Calculated properties

formula & symmetry & case & theory & remark & result \\
\hline
TiV$_{6}$Mn$_{2}$ & C2/m, no. 12 & - & hybrid DFT (HSE06) & - & DOS near E$_{F}$ (about ±0.2 eV) 0.642 states/eV per atom \\
tetragonal strontium molybdate & - & $\mathrm{Y_{Mo}}$ center, with 25% yttrium & r²SCAN+D3(BJ) & - & cell spin magnetic moment 3 Bohr magnetons; maximum local spin moment 0.816 Bohr magnetons \\
RhPtSi & F$\bar{4}$3m, no. 216 & $\mathrm{Au_{Pt}}$ center, sublattice concentration 1/8 & SG4 & - & substitution energy 1.0 eV \\
Ni$_{3}$PdCu$_{8}$Si$_{4}$ & Immm, no. 71 & - & DFT-PBEsol & - & V/N 11 Å³ per atom \\
Mg$_{2}$NbIn & P4/mmm, no. 123 & $\mathrm{Mg_{In}}$[0] center, 32 atoms/cell & DFT-PBEsol & - & DOS near E$_{F}$ (about ±0.4 eV) 0.423 states/eV per atom \\
(1 0 1)-oriented Hf$_{3}$RhCu$_{2}$ surface & P4/mmm, no. 123 & 9.2 Å thick film & mBEEF & - & DOS near E$_{F}$ (about ±0.2 eV) 0.986 states/eV per atom \\
La2Zn7Ga & P-4m2 & neutral Zn vacancy (site 3 of 5), 30-atom cell, from the pure elements & r²SCAN+SOC & doubtful: it includes the strain energy of another functional's geometry & formation enthalpy 0.9 eV \\
ZrNbFe2As2 & Pmn21 & - & HSE03 & - & DOS near E$_{F}$ (about ±0.4 eV) 0.497 states/eV per atom \\